Calculated properties

DFT (r2SCAN) gives ordered In0.25Ga0.25Al0.5N (No. 115) a bulk modulus B0 of 187 GPa.

r²SCAN+rVV10 predicts that ordered Hg0.5Cd0.5Te (No. 115) has a bulk modulus B0 of 43 GPa.